GFN1-xTB (tight binding) predicts that AlB3N4 in Pmm2 (at 8 GPa) has a calculated smallest direct gap of 1.279 eV. GLLB-SC gives the hafnium zirconium sulfide Hf₂ZrS₆ in C2/m a calculated smallest direct gap of 1.919 eV. PBE gives the magnesium gallium nitride Mg₃Ga₂N₄ in C2/c a mean electron mass of 0.17 m_e. PBEsol gives a sheet of Sb2SeTe2 (+1% uniaxial strain along a shortest lattice vector) a calculated band gap of 0.61 eV. LDA gives HfNb3 in P-6m2 a volume of 18.3 Å³/atom. PBE predicts that SnSi₂CGe₂ in P3m1 has an energy of formation of 0.43 eV/atom. RPBE predicts that AuInSn₃ intermetallic in Cc has a density of states within about 0.2 eV of the Fermi level of 0.376 states/eV per atom. PET-MAD-S 1.6 (machine-learned potential) predicts that BaHfPBi in R3m has an elastic constant C44 of 50.10 GPa, a Poisson's ratio (Hill average) of 0.233, a longitudinal speed of sound in a polycrystal of 3.621 km/s, a transverse speed of sound in a polycrystal of 2.137 km/s and an elastic Debye temperature of 230.2 K. PBE predicts that the scandium ruthenium bismuth oxide Sc₂RuBiO₆ in R3 (+1.5% biaxial strain in the (0001) plane) has a lattice constant a of 5.560 Å, a lattice constant c of 14.47 Å, a density of 6.378 g/cm³, a mean distance to the nearest neighbour of 2.093 Å, a shortest distance from Sc to its first shell of neighbours of 2.076 Å and a longest distance from Sc to its first shell of neighbours of 2.254 Å. r2SCAN predicts that Hf3Zr3AlGe in R-3 has an energy of formation of -0.27 eV/atom. HSE06@PBE predicts that ordered InSe₀.₈₇₅S₀.₁₂₅ in P3m1 (+2.25% shear strain between [11-20] and [0001]) has a calculated band gap of 0.90 eV. PBE gives ordered CuMnAs₀.₅Sb₀.₅ in P2₁/m (-4.5% uniaxial strain along [100]) a volume of 16.0 Å³/atom.